Task: estimate the PET-OMat-S (machine-learned potential) result for Ba2LaTaO6 [R-3] (ε_biax = +1% in the (0001) plane).
Answer: cell volume per atom 16.8 Å³/atom

Q: What does DFT-PBEsol give for ordered Sn0.125Si0.375Ge0.5 [P-4m2]?
A: The cell volume per atom is 22.9 Å³/atom.

Task: estimate the MEAM (force field) result for MnFe2Ni [C2/m] (ε_biax = +1% in the (001) plane).
Answer: cell volume per atom 11.9 Å³/atom

Q: What does DFT-PBE give for ideal beta-cristobalite GeO2?
A: The calculated band-gap energy is 2.94 eV.
As measured, GeO2 (amorphous) has an optical gap of 5.6 eV (absorption edge, fused glass).

Q: What does MACE-MPA-0 (machine-learned potential) give for MoPd2NiGe2 [P-4m2] (ε_biax = -2.4% in the (100) plane)?
A: The elastic strain energy is 6.967 meV atom⁻¹ and the average in-plane normal stress (+ tensile, − compressive) is -3.309 GPa.

Task: estimate the GW (G0W0 from PBE) result for 4H-SiC.
Answer: calculated band-gap energy 3.12 eV
As measured, it has a band gap of 3.28 eV (4H).

Q: What does DFT-PBEsol give for Re3B [Cmcm] (-1.5% uniaxial strain along [100], other dimensions held)?
A: The average nearest-neighbor distance ⟨dNN⟩ is 2.210 Å, the smallest first-neighbour distance of boron is 2.197 Å and the longest center-to-vertex distance in the B coordination polyhedron is 2.223 Å.

Q: What does vdW-DF-cx give for ordered W0.5Mo0.5Se3 [Amm2]?
A: The calculated band-gap energy is 0.00 eV.

Q: What does PET-OMAD-S (machine-learned potential) give for ZrWHfC3 [P3m1]?
A: The bulk modulus is 266 GPa.

Task: estimate the DFT (LDA) result for Si6C5Ge [Cm].
Answer: near-Fermi-level density of states (DOS, window half-width ≈ 0.4 eV) 0.082 states/eV per atom

Q: What does PBEsol+D3(BJ) give for In5P4As [I-4m2] (remark: doubtful: the gap is so narrow that the bands may be crossed or inverted)?
A: The calculated Eg^dir is 0.117 eV.

Q: What does DFT-HSE06 give for a 2D sheet of TiS2?
A: The calculated Eg^dir is 1.088 eV.

Task: estimate the DFT-PBE result for ordered Ta1.5Nb1.5C2N [Pm].
Answer: smallest first-neighbour distance of niobium 2.073 Å and longest center-to-vertex distance in the Nb coordination polyhedron 2.213 Å

Task: estimate the DFT-r2SCAN result for ZrNbRu2Si2 [Pm] (pressure: 6 GPa).
Answer: cell volume per atom 14.9 Å³/atom

Task: estimate the PBE+D3(BJ) result for MgTe [Fm-3m].
Answer: total energy per atom referenced to the wurtzite (B4) structure -34.68 meV atom⁻¹

Task: estimate the Stillinger-Weber (force field) result for ordered HgS0.5Se0.5 [Cm] (ε_biax = +1.2% in the (001) plane).
Answer: cell volume per atom 26.9 Å³/atom

Task: estimate the DFT (LDA) result for alpha-berlinite (AlPO4) (ε_biax = +1% in the (0001) plane).
Answer: effective mass of electrons 0.52 m_0

Q: What does rVV10 give for BN [P63/mmc] (remark: doubtful)?
A: The hole eff. mass (directional harmonic avg.) is 0.968 m_0.

Q: What does SCAN give for LaY [P-6m2]?
A: The near-Fermi-level density of states (DOS, window half-width ≈ 0.2 eV) is 1.917 states/eV per atom and the mean Fermi velocity ⟨vF⟩ is 2.633 10⁵ m/s.

Q: What does MACE-MPA-0+D3(BJ) (machine-learned potential) give for ordered Zr0.5Ti2.5N2O3 [Cm] (ε_biax = +0.5% in the (001) plane)?
A: The elastic strain energy is 0.622 meV atom⁻¹ and the average in-plane normal stress (+ tensile, − compressive) is 1.656 GPa.

Q: What does HSE06@PBE give for Ga4Se3S [P3m1]?
A: The calculated Eg^dir is 1.674 eV.

Task: estimate the PBE0@PBE result for KH2PO3S [Cm].
Answer: calculated band-gap energy 6.76 eV

Q: What does PET-OMat-S (machine-learned potential) give for HfMoN2 [Imm2]?
A: The bulk modulus is 282 GPa.

Q: What does DFT-PBEsol give for Ni2MnGa [I4/mmm] (-1.5% uniaxial strain along [100])?
A: The net spin moment is 1.00 μB per atom.
Experiment gives unstrained Ni2MnGa (Fm-3m) a saturation moment per atom of 1 μB (bulk samples).